DFT results

According to r2SCAN on r2SCAN+rVV10 geometries, a C atom (in C4H10AlO; bonded to H, O and 2 C) of the adsorbed product of the step N-H* + AlMe2(OiPr) → N-AlMe(OiPr)* + CH4 on β-Si3N4(0001) with 6.0 NH2 and 6.0 NH per nm² (coverage 0.67 per nm²) (remark: the product may have lower forms) has a Bader charge of C (ground state) of 0.52 e, a Bader charge of C (with the core hole, counting its charge) of -0.56 e and an adsorbate's gain of Bader electrons with the core hole (which overstates the charge transfer) of 0.12.